First-principles data

At the DFT-PBEsol level, Cr2 Hf3 N5 [#139] shows an elastic constant C13 of 119.3 GPa, an elastic constant C33 of 533.9 GPa, an elastic constant C44 of 120.5 GPa, a largest spin moment on one atom of 2.375 μB, a Poisson's ratio (Hill average) of 0.241 and a longitudinal speed of sound in a polycrystal of 6.407 km/s.

According to DFT-PBEsol, Bi2 In1 O6 Sc1 [#146] has an elastic constant C13 of 59.69 GPa, an elastic constant C33 of 130.1 GPa, an elastic constant C44 of 42.81 GPa and a Poisson's ratio (Hill average) of 0.325.

According to DFT-PBEsol, Co2 Cu1 Ni2 [#164] has an elastic constant C13 of 122.6 GPa, an elastic constant C33 of 408.2 GPa, an elastic constant C44 of 82.05 GPa, a largest spin moment on one atom of 1.649 μB, a Poisson's ratio (Hill average) of 0.301 and a longitudinal speed of sound in a polycrystal of 6.144 km/s.

At the WC level, Br1 H1 O1 Sr1 [#186] shows an elastic constant C13 of 19.51 GPa, an elastic constant C33 of 65.25 GPa, an elastic constant C44 of 7.92 GPa, a Poisson's ratio (Hill average) of 0.337, a longitudinal speed of sound in a polycrystal of 3.763 km/s and a transverse speed of sound in a polycrystal of 1.867 km/s.

According to DFT-PBEsol, Ga2 Ni1 Rh3 [#123] has an elastic constant C13 of 190.3 GPa, an elastic constant C33 of 293.5 GPa, an elastic constant C44 of 107.9 GPa, a largest spin moment on one atom of 0.818 μB, a Poisson's ratio (Hill average) of 0.344 and a longitudinal speed of sound in a polycrystal of 5.512 km/s.

According to DFT-r2SCAN, Cr1 Pd4 [#87] (remark: not the ground state) has an elastic constant C13 of 153.2 GPa, an elastic constant C33 of 198.4 GPa, an elastic constant C44 of 64.93 GPa, a largest spin moment on one atom of 3.494 μB, a Poisson's ratio (Hill average) of 0.376 and a longitudinal speed of sound in a polycrystal of 4.638 km/s.

According to DFT-PBEsol, Cu2ZnBr4 [I-42m] has an elastic constant C13 of 19.88 GPa, an elastic constant C33 of 33.06 GPa, an elastic constant C44 of 17.21 GPa, a Poisson's ratio (Hill average) of 0.292, a longitudinal speed of sound in a polycrystal of 2.798 km/s and a transverse speed of sound in a polycrystal of 1.518 km/s.

According to DFT-PBEsol, Gd2 In1 Pd6 [#164] has an elastic constant C13 of 96.48 GPa, an elastic constant C33 of 143.2 GPa, an elastic constant C44 of 11.18 GPa, a largest spin moment on one atom of 6.974 μB, a Poisson's ratio (Hill average) of 0.404 and a longitudinal speed of sound in a polycrystal of 3.792 km/s.

At the DFT-PBEsol level, Fe4 Mo1 V5 [#123] shows an elastic constant C13 of 162.0 GPa, an elastic constant C33 of 368.9 GPa, an elastic constant C44 of 69.11 GPa, a largest spin moment on one atom of 0.907 μB, a Poisson's ratio (Hill average) of 0.351 and a longitudinal speed of sound in a polycrystal of 6.512 km/s.

According to DFT-PBEsol, H6 Hf1 K2 [#189] has an elastic constant C13 of 12.25 GPa, an elastic constant C33 of 123.4 GPa, an elastic constant C44 of 18.89 GPa, a Poisson's ratio (Hill average) of 0.238, a longitudinal speed of sound in a polycrystal of 4.286 km/s and a transverse speed of sound in a polycrystal of 2.511 km/s.

According to DFT-PBEsol, Cl5 Cu1 Li4 [#160] has an elastic constant C13 of 20.61 GPa, an elastic constant C33 of 47.34 GPa, an elastic constant C44 of 6.97 GPa and a Poisson's ratio (Hill average) of 0.370.

At the DFT-PBEsol level, AgAuPdSn [P3m1] shows an elastic constant C13 of 110.0 GPa, an elastic constant C33 of 187.5 GPa, an elastic constant C44 of 25.80 GPa, a Poisson's ratio (Hill average) of 0.421, a longitudinal speed of sound in a polycrystal of 3.372 km/s and a transverse speed of sound in a polycrystal of 1.242 km/s.

According to DFT-PBEsol, Cs1 La1 Te2 [#194] has an elastic constant C13 of 18.22 GPa, an elastic constant C33 of 44.91 GPa, an elastic constant C44 of 16.97 GPa and a Poisson's ratio (Hill average) of 0.273.

Experiment gives Ce1 Pd1 Sb1 (phase not stated) an ordered moment of 0.9 μB (for Ce, low temperature). According to DFT-PBEsol, Ce1 Pd1 Sb1 [#194] has an elastic constant C13 of 58.16 GPa, an elastic constant C33 of 81.17 GPa, an elastic constant C44 of 38.37 GPa, a largest spin moment on one atom of 0.867 μB, a Poisson's ratio (Hill average) of 0.330 and a longitudinal speed of sound in a polycrystal of 3.837 km/s.

At the DFT-PBEsol level, Cu1 In1 Ni2 [#139] shows an elastic constant C13 of 147.7 GPa, an elastic constant C33 of 200.2 GPa, an elastic constant C44 of 93.22 GPa, a Poisson's ratio (Hill average) of 0.337, a longitudinal speed of sound in a polycrystal of 5.051 km/s and a transverse speed of sound in a polycrystal of 2.503 km/s.

At the DFT-PBEsol level, Po3 Ra1 [#127] shows an elastic constant C13 of 23.01 GPa, an elastic constant C33 of 66.99 GPa, an elastic constant C44 of 26.06 GPa, a Poisson's ratio (Hill average) of 0.250, a longitudinal speed of sound in a polycrystal of 2.478 km/s and a transverse speed of sound in a polycrystal of 1.431 km/s.